Calculated properties

- Y4Au3Li (space group P4/mmm), +2.4% biaxial strain in the (001) plane, other dimensions held: r²SCAN nearest-neighbor distance averaged over all atoms 3.116 Å, d_min(Li–first shell) 3.324 Å, longest Li–X distance (X = first-shell neighbor) 3.716 Å
- TiAuGa (space group F-43m, No. 216), on the lattice of HfAuGa: r²SCAN nearest-neighbor distance averaged over all atoms 2.690 Å, mean Ti-site bond distance (CN = 4) 2.690 Å
- Nb5Ag (space group Cmmm, No. 65), +3% uniaxial strain along [100], other dimensions held: r²SCAN nearest-neighbor distance averaged over all atoms 2.788 Å, d_min(Nb–first shell) 2.759 Å, longest Nb–X distance (X = first-shell neighbor) 3.384 Å
- TiPtPd2 (space group P4/mmm), on the lattice of HfPtPd2: r²SCAN nearest-neighbor distance averaged over all atoms 2.805 Å, mean Ti-site bond distance (CN = 12) 2.819 Å
- Ba2Pd2SiGe5 (space group Amm2, No. 38), +3.6% shear strain between [010] and [100]: PBEsol nearest-neighbor distance averaged over all atoms 2.669 Å, d_min(Pd–first shell) 2.463 Å, longest Pd–X distance (X = first-shell neighbor) 2.564 Å
- Hg2MgZn3S6 (space group Cm, No. 8), +2.25% shear strain between [001] and [010]: HSE06 nearest-neighbor distance averaged over all atoms 2.399 Å, d_min(S–first shell) 2.346 Å, longest S–X distance (X = first-shell neighbor) 2.541 Å
- RbAgZnS2 (space group C2/c, No. 15), on the lattice of RbNaZnS2: r²SCAN nearest-neighbor distance averaged over all atoms 2.650 Å, mean Ag-site bond distance (CN = 4) 2.677 Å
- In2Al3As2Sb3 (space group R3m, No. 160), on the lattice of In2Ga3As2Sb3: r²SCAN nearest-neighbor distance averaged over all atoms 2.604 Å, mean Al-site bond distance (CN = 4) 2.626 Å